Computed values

compound & symmetry & method & result \\
\hline
monoclinic La$_4$BiSbAs$_2$ & No. 10 & r2SCAN+rVV10 & elastic stiffness constant C$_{11}$ 108 GPa; elastic stiffness constant C$_{12}$ 33.2 GPa; elastic stiffness constant C$_{13}$ 45.9 GPa; elastic stiffness constant C$_{22}$ 108 GPa; elastic stiffness constant C$_{23}$ 46.1 GPa; elastic stiffness constant C$_{33}$ 97.7 GPa \\
monoclinic Pd$_8$Cu$_2$Ge & No. 12 & r2SCAN & elastic stiffness constant C$_{11}$ 259 GPa; elastic stiffness constant C$_{12}$ 145 GPa; elastic stiffness constant C$_{13}$ 124 GPa; elastic stiffness constant C$_{22}$ 195 GPa; elastic stiffness constant C$_{23}$ 159 GPa; elastic stiffness constant C$_{33}$ 254 GPa \\
monoclinic Sc$_3$Ag$_4$Al$_2$ & No. 12 & r2SCAN & elastic stiffness constant C$_{11}$ 139 GPa; elastic stiffness constant C$_{12}$ 71.6 GPa; elastic stiffness constant C$_{13}$ 60.3 GPa; elastic stiffness constant C$_{22}$ 178 GPa; elastic stiffness constant C$_{23}$ 63.7 GPa; elastic stiffness constant C$_{33}$ 123 GPa \\
cubic YAl & No. 221 & r2SCAN & elastic stiffness constant C$_{11}$ 85.4 GPa; elastic stiffness constant C$_{12}$ 56.5 GPa; elastic stiffness constant C$_{44}$ 71.6 GPa \\
monoclinic La$_2$InGaO$_6$ & No. 14 & r2SCAN & elastic stiffness constant C$_{46}$ 7.2 GPa \\
monoclinic Bi$_3$SbSe$_3$ & No. 11 & r2SCAN+rVV10 & elastic stiffness constant C$_{44}$ 10.1 GPa; elastic stiffness constant C$_{55}$ 5.7 GPa; elastic stiffness constant C$_{66}$ 31.9 GPa; elastic stiffness constant C$_{15}$ 6.0 GPa; elastic stiffness constant C$_{25}$ 2.0 GPa; elastic stiffness constant C$_{35}$ 4.1 GPa \\
RuIr & Pmma & r2SCAN & elastic stiffness constant C$_{44}$ 214 GPa; elastic stiffness constant C$_{55}$ 120 GPa; elastic stiffness constant C$_{66}$ 121 GPa \\
orthorhombic La$_2$Au$_3$Sn & No. 25 & r2SCAN & elastic stiffness constant C$_{44}$ 32.6 GPa; elastic stiffness constant C$_{55}$ 23.1 GPa; elastic stiffness constant C$_{66}$ 24.7 GPa \\
LiZnPO4 & Pna21 & r2SCAN & elastic stiffness constant C$_{44}$ 38.4 GPa; elastic stiffness constant C$_{55}$ 38.5 GPa; elastic stiffness constant C$_{66}$ 23.9 GPa \\
rhombohedral BiCrS$_2$ & No. 166 & r2SCAN & elastic stiffness constant C$_{11}$ 125 GPa; elastic stiffness constant C$_{12}$ 49.6 GPa; elastic stiffness constant C$_{13}$ 34.1 GPa; elastic stiffness constant C$_{33}$ 222 GPa; elastic stiffness constant C$_{44}$ 8.0 GPa; elastic stiffness constant C$_{14}$ 1.5 GPa \\
orthorhombic Ca$_4$PdZn$_3$ & No. 25 & r2SCAN & elastic stiffness constant C$_{11}$ 45.9 GPa; elastic stiffness constant C$_{12}$ 29.8 GPa; elastic stiffness constant C$_{13}$ 29.0 GPa; elastic stiffness constant C$_{22}$ 65.4 GPa; elastic stiffness constant C$_{23}$ 29.8 GPa; elastic stiffness constant C$_{33}$ 55.3 GPa \\
monoclinic Ba$_5$LaTe$_6$ & No. 12 & r2SCAN+rVV10 & elastic stiffness constant C$_{46}$ 13.6 GPa \\
cubic MoZn$_6$ & No. 225 & r2SCAN & elastic stiffness constant C$_{11}$ 147 GPa; elastic stiffness constant C$_{12}$ 89.4 GPa; elastic stiffness constant C$_{44}$ 76.2 GPa \\
monoclinic Al$_2$GeO$_4$(OH)$_2$ & No. 15 & r2SCAN & elastic stiffness constant C$_{11}$ 293 GPa; elastic stiffness constant C$_{12}$ 106 GPa; elastic stiffness constant C$_{13}$ 65.9 GPa; elastic stiffness constant C$_{22}$ 213 GPa; elastic stiffness constant C$_{23}$ 50.8 GPa; elastic stiffness constant C$_{33}$ 242 GPa \\
tetragonal Sc$_2$NiCuC & No. 123 & r2SCAN & elastic stiffness constant C$_{11}$ 254 GPa; elastic stiffness constant C$_{12}$ 39.1 GPa; elastic stiffness constant C$_{13}$ 69.5 GPa; elastic stiffness constant C$_{33}$ 319 GPa; elastic stiffness constant C$_{44}$ 44.6 GPa; elastic stiffness constant C$_{66}$ 45.2 GPa \\
tetragonal HfCoGe$_2$ & No. 129 & r2SCAN & elastic stiffness constant C$_{11}$ 208 GPa; elastic stiffness constant C$_{12}$ 74.1 GPa; elastic stiffness constant C$_{13}$ 102 GPa; elastic stiffness constant C$_{33}$ 196 GPa; elastic stiffness constant C$_{44}$ 93.0 GPa; elastic stiffness constant C$_{66}$ 102 GPa \\